Simulation summary

Q: What does ωB97M-V/SMD//B3LYP-D4 give for the aqueous reaction Si(OH)2(CH3)(OSi(OH)3) + H2O2 → Si(OH)2(CH3)(OOH) + Si(OH)4 (undissociated molecules at 1 mol/L in pure water, no explicit solvent) (remark: checked against only a few measurements)?
A: The Gibbs energy of reaction at 25 °C is 25.2 kJ/mol and the electronic energy of reaction is 32.7 kJ/mol.

Q: What does PBE0-D3(BJ)/SMD//B3LYP-D4 give for the reaction of H2O2 with Si(OH)(NHSiH3)3 in water to give SiH3(NH2) and Si(OH)(OOH)(NHSiH3)2 (in pure water, 1 M undissociated molecules, continuum solvation only) (remark: checked against only a few measurements)?
A: The Gibbs energy of reaction at 25 °C is -10.7 kJ/mol.

Q: What does r2SCAN-D4/SMD//B3LYP-D4 give for the reaction of S(O)2(OH)(OOH) with SiH(OH)3 in water to give H2SO4 and Si(OH)4 (in pure water, 1 M undissociated molecules, continuum solvation only) (remark: checked against only a few measurements)?
A: The Gibbs energy of reaction at 25 °C is -459.3 kJ/mol.

Q: What does ωB97M-V/SMD//B3LYP-D4 give for the reaction of H2O2 with Hf(OH)3(NH2) in water to give NH3 and Hf(OH)3(OOH) (in pure water, 1 M undissociated molecules, continuum solvation only) (remark: checked against only a few measurements)?
A: The Gibbs energy of reaction at 25 °C is -72.8 kJ/mol and the electronic energy of reaction is -81.6 kJ/mol.

Q: What does ωB97M-V/SMD//B3LYP-D4 give for the aqueous reaction HOCl + SiH(OH)2(SiH3) → HCl + SiH(OH)2(OSiH3) (undissociated molecules at 1 mol/L in pure water, no explicit solvent) (remark: checked against only a few measurements)?
A: The Gibbs energy of reaction at 25 °C is -464.4 kJ/mol and the electronic energy of reaction is -472.6 kJ/mol.

Q: What does LC-ωPBE-D3(BJ)/SMD//B3LYP-D4 give for the reaction of HCl with Sn(OH)(OSnOH) in water to give SnCl(OH) and Sn(OH)2 (in pure water, 1 M undissociated molecules, continuum solvation only) (remark: checked against only a few measurements)?
A: The Gibbs energy of reaction at 25 °C is -74.8 kJ/mol.

Task: estimate the LC-ωPBE-D3(BJ)/SMD//B3LYP-D4 result for the reaction of H2O with Si(OH)2(CH2OH)(OSiH3) in water to give Si(OH)3(CH2OH) and SiH3(OH) (in pure water, 1 M undissociated molecules, continuum solvation only) (remark: checked against only a few measurements).
Answer: Gibbs energy of reaction at 25 °C 8.1 kJ/mol

Task: estimate the DLPNO-CCSD(T)/CBS//B3LYP-D4 plus ωB97M-V/SMD solvation result for the reaction of SiH3(CH3) with H2O2 in water to give SiH2(OH)(CH3) and H2O (in pure water, 1 M undissociated molecules, continuum solvation only) (remark: checked against only a few measurements).
Answer: Gibbs energy of reaction at 25 °C -434.9 kJ/mol

Q: What does PBE0-D3(BJ)/SMD//B3LYP-D4 give for the reaction of HF with SiF3(CH2Cl) in water to give CH3Cl and SiF4 (in pure water, 1 M undissociated molecules, continuum solvation only) (remark: checked against only a few measurements; the continuum hydrates HF too weakly)?
A: The Gibbs energy of reaction at 25 °C is -117.0 kJ/mol.